Formula & Symmetry & System & Theory & Result \\
\hline
(001)-oriented Au$_8$Mg$_2$Pd surface & C2/m & 12.4-Å-thick slab & r²SCAN & mean distance to the nearest neighbour 2.788 Å; distance between the film's outermost nuclei 11.49 Å; shortest distance between two atoms 2.710 Å \\
(010)-oriented Bi$_5$La$_6$Sb surface & C2/m & 20.8-Å-thick slab & r²SCAN & mean distance to the nearest neighbour 3.276 Å; distance between the film's outermost nuclei 18.96 Å; shortest distance between two atoms 3.156 Å \\
Hf3SnSe6Te2 & Cm & sheet, 2 layers & r2SCAN+D3(BJ) & mean distance to the nearest neighbour 2.703 Å; height between the outermost atoms 9.926 Å; mean spacing of the layers 6.457 Å \\
(001)-oriented CaCo$_4$In$_6$ surface & I$\bar{4}$2m & 4.8-Å-thick slab & r²SCAN & mean distance to the nearest neighbour 2.620 Å; distance between the film's outermost nuclei 3.857 Å; shortest distance between two atoms 2.308 Å \\
(11$\bar{2}$0)-oriented MoV$_6$ surface & R$\bar{3}$ & 11.1-Å-thick slab & r²SCAN & mean distance to the nearest neighbour 2.483 Å; distance between the film's outermost nuclei 9.982 Å; shortest distance between two atoms 2.432 Å \\
(010)-oriented Br$_3$K$_2$Tl surface & Immm & 16.3-Å-thick slab & HSE06 & mean distance to the nearest neighbour 3.297 Å; distance between the film's outermost nuclei 13.43 Å; shortest distance between two atoms 3.235 Å \\
(100)-oriented Ge$_3$NiY surface & Cmmm & 8.1-Å-thick slab & r²SCAN & mean distance to the nearest neighbour 2.464 Å; distance between the film's outermost nuclei 6.393 Å; shortest distance between two atoms 2.259 Å \\
(001)-oriented neptunium monoselenide surface & Fm$\bar{3}$m & 11.4-Å-thick slab & PBEsol & mean distance to the nearest neighbour 2.803 Å; distance between the film's outermost nuclei 8.998 Å; shortest distance between two atoms 2.757 Å \\
(110)-oriented Au$_2$GaY$_3$ surface & P4/mmm & 10.0-Å-thick slab & r²SCAN & mean distance to the nearest neighbour 2.988 Å; distance between the film's outermost nuclei 7.718 Å; shortest distance between two atoms 2.930 Å \\
(101)-oriented LaRu$_2$Sb$_2$ surface & I4/mmm & 12.3-Å-thick slab & r²SCAN & mean distance to the nearest neighbour 2.659 Å; distance between the film's outermost nuclei 11.64 Å; shortest distance between two atoms 2.519 Å \\
Ba2IrAuGe & P4/nmm & (110) surface, 8.7 Å film & PBEsol & mean distance to the nearest neighbour 2.879 Å; distance between the film's outermost nuclei 7.153 Å; shortest distance between two atoms 2.426 Å \\
(11$\bar{2}$0)-oriented Ca$_2$Ga$_2$Mg$_2$Sr surface & R$\bar{3}$m & 4.8-Å-thick slab & r²SCAN & mean distance to the nearest neighbour 2.897 Å; distance between the film's outermost nuclei 2.929 Å; shortest distance between two atoms 2.650 Å \\
(010)-oriented Br$_4$HgTi$_2$ surface & C2/m & 5.2-Å-thick slab & PBEsol & mean distance to the nearest neighbour 2.708 Å; distance between the film's outermost nuclei 6.028 Å; shortest distance between two atoms 2.463 Å \\
(110)-oriented Al$_4$GaY$_5$ surface & P4/mmm & 5.0-Å-thick slab & r²SCAN & mean distance to the nearest neighbour 3.095 Å; distance between the film's outermost nuclei 3.383 Å; shortest distance between two atoms 3.084 Å \\
(100)-oriented Al$_2$Au$_3$ surface & Pnma & 11.9-Å-thick slab & r²SCAN & mean distance to the nearest neighbour 2.552 Å; distance between the film's outermost nuclei 11.41 Å; shortest distance between two atoms 2.515 Å \\
(10$\bar{1}$1)-oriented Ir$_2$PdY$_4$ surface & R$\bar{3}$m & 8.2-Å-thick slab & r²SCAN & mean distance to the nearest neighbour 2.777 Å; distance between the film's outermost nuclei 7.159 Å; shortest distance between two atoms 2.716 Å \\
In$_2$Rh$_2$Sn & - & thin (10$\bar{1}$0)-oriented layer, thickness ≈ 8 Å, indices referred to the ordered cell, Al substituted for the outermost In & PBEsol & mean distance to the nearest neighbour 2.507 Å; height between the outermost atoms 5.961 Å; distance from a replaced site to the nearest atom of the rest of the film 2.421 Å \\
GdCuO2 & - & (11-20) film, about 7 Å thick (on the ordered crystal's own axes), with Co for the outermost Gd & PBEsol & mean distance to the nearest neighbour 1.872 Å; height between the outermost atoms 4.682 Å; distance from a replaced site to the nearest atom of the rest of the film 1.852 Å \\
(001)-oriented Ir$_8$Pd surface & I4/mmm & 3.8-Å-thick slab & r²SCAN & mean distance to the nearest neighbour 2.583 Å; distance between the film's outermost nuclei 2.381 Å; shortest distance between two atoms 2.551 Å \\
(100)-oriented AlHf$_4$P surface & I422 & 13.1-Å-thick slab & r²SCAN & mean distance to the nearest neighbour 2.690 Å; distance between the film's outermost nuclei 11.53 Å; shortest distance between two atoms 2.591 Å \\
(001)-oriented monoclinic cesium trichlorostannate surface & - & 15.3-Å-thick slab & PBEsol & mean distance to the nearest neighbour 2.734 Å; distance between the film's outermost nuclei 14.34 Å; shortest distance between two atoms 2.499 Å \\
PbZrO3 & P21/c & (010) surface, 11.1 Å film & HSE06 & mean distance to the nearest neighbour 2.062 Å; distance between the film's outermost nuclei 10.18 Å; shortest distance between two atoms 1.930 Å \\
BaMg2AuSi & I4mm & (100) surface, 4.5 Å film & r²SCAN & mean distance to the nearest neighbour 2.688 Å; distance between the film's outermost nuclei 2.876 Å; shortest distance between two atoms 2.423 Å \\
(11$\bar{2}$0)-oriented AlHfNiPd surface & P$\bar{6}$m2 & 10.4-Å-thick slab & r²SCAN & mean distance to the nearest neighbour 2.511 Å; distance between the film's outermost nuclei 8.370 Å; shortest distance between two atoms 2.405 Å \\